Simulation summary

Compound & System & Method & Remark & Shortest Si–O bond length [angstrom] & d_max(Si–O) [angstrom] & Substrate–adsorbate bond distance d(Si–O) [angstrom] \\
\hline
amorphous SiO2 with 4.1 OH groups/nm² & surface Si atom (bonded to 3 O, and to O of the adsorbate; 1.6 Å below the adsorbate-free surface's top heavy atom) beside reacted Hf(OEt)4 (split into C6H15HfO3 (on O) and C2H5O (on Si)), areal coverage of 0.34 per square nanometer & r2SCAN+rVV10 & one small patch, and a learned potential made the glass; the surface is metastable, as it has a lower form; other products may be lower & 1.61 & 1.63 & 1.64 \\